With PBEsol on r2SCAN geometries, we obtain for zinc in place of an hafnium atom in amorphous Hf₄₁Si₁₁N₄₈ (mean over sites) (remark: not checked against measurements; a learned potential made the glass; only 2 sites gave a value; sites were chosen for an easy hop of the host's atom) a ΔE‡ for the hop into a neighboring Hf vacancy of 0.25 eV.